DFT results

1. BaMg4Si3 (#123), structure optimized with r2SCAN: HSE06 + Boltzmann transport with a constant mean free path (remark: not checked against measurements; its Fermi surface is small, so slight doping could change this greatly) orbital contribution to the transverse MR ratio (3-axis avg., B·λ = 100 T·nm) 3.9 %, orbital contribution to the transverse MR ratio (3-axis avg., B·λ = 1000 T·nm) 120 %, three-axis-averaged longitudinal orbital magnetoresistance at Bλ = 100 T·nm 0.63 %, three-axis-averaged longitudinal orbital magnetoresistance at Bλ = 1000 T·nm 3.2 %
2. ZrBe5 (#191), structure optimized with r2SCAN: r2SCAN + Boltzmann transport with a constant mean free path (remark: not checked against measurements) orbital contribution to the transverse MR ratio (3-axis avg., B·λ = 100 T·nm) 1.8 %, orbital contribution to the transverse MR ratio (3-axis avg., B·λ = 1000 T·nm) 76 %, three-axis-averaged longitudinal orbital magnetoresistance at Bλ = 100 T·nm 0.47 %, three-axis-averaged longitudinal orbital magnetoresistance at Bλ = 1000 T·nm 6.3 %